Computed values

formula & symmetry & system & theory & theoretical shear strength of the (001) planes in the a direction [GPa] & shear strain corresponding to the ideal shear strength [%] \\
\hline
tetragonal NdThOs$_3$Si$_3$ & P4/nmm, #129 & plane: (0 0 1), along: 1 0 0 & r2SCAN & 4.6 & 10 \\